Calculated properties

According to one-shot HSE06 on r²SCAN+rVV10 orbitals and geometries, a free-standing ZrO2 slab (parent phase: tetragonal P42/nmc, orientation: (112), cation layers: 10) (pristine surface, indexed using lattice parameters 3.6, 3.6 and 5.2 Å) (remark: not checked against measurements; the k-mesh can miss a band edge) has an electron affinity from the bulk CBM, averaged over both surfaces of 1.96 eV.